Formula; System; Theory; Remark; Result
bare Ru(0001); band of the rock of CH2 bonded to C and three Ru (one mode per cell) at the reacting site before the step Et* + H* → C2H6 (earlier: C2H6 dissociates at a bond to H), 1.0 nm² cell; rev-vdW-DF2; not checked against measurements; infrared intensity per cell for polarization perpendicular to the surface 0.0 km/mol
β-Si3N4(0001) functionalized with NH2 at 6.0/nm² and NH at 6.0/nm²; band of the N-H stretch of NH bonded to Hf and Si (one mode per cell) at the reacting site after the step N-H* + N-HfCl3* → (N)2HfCl2* + HCl (earlier: HfCl4 binds at N-H and loses Cl as HCl), slab model with a cell area of 1.5 nm²; rev-vdW-DF2; "not checked against measurements; the product may have lower forms"; infrared intensity per cell for polarization perpendicular to the surface 0.3 km/mol
diamond(100)-(2×1), with one H on each dimer atom; etch step (*C)2(*CH)CH + HF(g) → (*C)(*CH)CHF + *CH (HF breaking the C-C back bond), lateral cell size: 1.01 nm²; HSE06-D3(BJ)//r2SCAN+rVV10; its k-points omit Γ, so the gap may be too wide; "calculated HOMO–LUMO gap of the thin slab before the step, including surface states 4.62 eV; E_HOMO (slab, before reaction, vs. vacuum) -5.11 eV; LUMO level of the slab before the etch step (E_vac = 0) -0.49 eV; calculated thin-slab energy gap at the reaction saddle point, taking surface states into account 3.51 eV; calculated Eg of the thin slab with adsorbed products, surface states included 4.59 eV"
amorphous TiO2; reaction Ti-O + CH3OH → Ti-OCH3 + H-O of one molecule with one Ti-O bond, at one 1.96 Å bond picked as typical, with the attacked Ti bonded to 6 O, and the leaving O to 3 Ti at angles of 99° and 102° to the bond, in the product; r2SCAN+rVV10; "a learned potential made the glass; other bonds change too; the attacked bond doesn't fully break"; "net Bader charge of the titanium atom under attack 2.33 e; Bader charge q(O) of the leaving atom -1.31 e; Bader charge q of the O from the incoming molecule -1.19 e; net atomic charge of the transferred H from Bader analysis 0.67 e"
vacancy-compensated K-doped Hf0.5Zr0.5O2 (monoclinic, P21/c) with 6.25% K on cation sites and 4.69% vacancies on O sites; stress-free, Hf15Zr15K2O61 SQS supercell, one configuration; HSE06; not checked against measurements; "shortest pseudocubic lattice parameter 5.137 Å; intermediate pseudocubic lattice constant 5.213 Å; longest pseudocubic lattice parameter 5.332 Å"
amorphous SiO2 with 4.1 F per nm²; "etch step (*O)SiF3 + CF2(g) → SiF3-CF2-*O (CF2 inserting into the Si-O back bond; once the site has reacted with 2 HF), at a site with one Si that starts bonded to F at 1.56, F at 1.57, F at 1.57 and O at 1.60 Å, whose 1.60 Å bond breaks, 1.45 nm² cell"; r2SCAN+rVV10; "one patch of a glass that a learned potential made; one site of one small amorphous model; the surface is metastable, as it has a lower form"; "equilibrium length of the product's new Si-C bond 1.90 Å; equilibrium length of the product's new O-C bond 1.36 Å"
4H-SiC; native carbon interstitial paired with an interstitial nitrogen atom, lowest-energy configuration for each charge state; r2SCAN; not checked against measurements; "minimum principal component of the elastic dipole tensor, charge state +1, Fermi level at the valence band maximum (positive for expansion) 5.4 eV; intermediate principal value of the force dipole tensor (elastic dipole, positive for dilation of the crystal) in the +1 charge state, EF at the valence band top 13.6 eV; highest principal component of the elastic dipole tensor, P_max (charge state +1, Fermi level at the valence band maximum, positive for expansion of the host) 61.8 eV"
vacuum-separated ZrO2 (010) slab containing 6 cation planes and constructed from the non-centrosymmetric orthorhombic structure (space group Pca2_1); polar axis: c, adsorbed HF: 2 per face, cell area: 27 Å²; r2SCAN on r2SCAN+rVV10 geometries; "not checked against measurements; sensitive to the arrangement of H"; magnitude of the vacuum-level step across the film 0.00 eV
w-AlN; substitutional lithium on the aluminum site paired with substitutional silicon on the aluminum site, charge 0, spin 1/2, about C1 symmetry, nucleus: N with 3 Al at 1.88 to 1.89 Å and 1 Li at 2.36 Å, with the most spin; r2SCAN on HSE06 geometries; in a test radical the isotropic part was over 25% off the all-electron value; "isotropic ¹⁴N hfcc 41.1 MHz; ¹⁴N dipolar HFCC A_dip (A∥ = A_iso + 2A_dip) 32.5 MHz"
acetylacetonate complex Ir(acac)(CO)2* splitting into Ir(acac)(CO)* and CO* on Ir(211) precovered to 5.5 H per nm²; 1.82 nm² cell, acac: acetylacetonate; harmonic transition-state theory on RPBE//rev-vdW-DF2; "an adsorbed state may be short-lived; may be too fast, as any rise to the separated fragments isn't counted"; "base-10 logarithm of the forward reaction rate constant in s⁻¹ at 200 °C 12.8; base-10 logarithm of the forward reaction rate constant in s⁻¹ at 300 °C 12.8; base-10 logarithm of the forward reaction rate constant in s⁻¹ at 400 °C 12.7"
reaction Ti(N(CH3)2)2Cl2* → Ti(CH3NCH2)(N(CH3)2)Cl2* + H* on Si-terminated C54-TiSi2(111) precovered with 7.3 CH3 per nm²; periodic surface cell of 1.36 square nanometres; RPBE//rev-vdW-DF2; "the surface itself rearranges; the layer rearranges into a lower form than its reference; an adsorbed state may be short-lived; the layer has a lower arrangement that the search missed; counts from the reactant's rearranged layer; may include a further rebuilding of the surface; the reactant is unbound in this method, so this means little"; Ea from the adsorbed reactant 2.17 eV
Ga_Al in NiAl(100) (Al termination, depth 2.9 Å); -; BEEF-vdW on rescaled rev-vdW-DF2 geometries; the same calculation in rev-vdW-DF2 missed its lab check on pure metals; segregation energy E_seg with respect to the same type of site at a depth of 5.7 Å (negative if this site is favoured) -0.01 eV